Calculated properties

With rev-vdW-DF2, we obtain for β-indium monoselenide [#194] a second-order elastic constant C33 of 36.11 GPa, a second-order elastic constant C44 of 7.82 GPa and a Hill-averaged Poisson ratio of 0.278.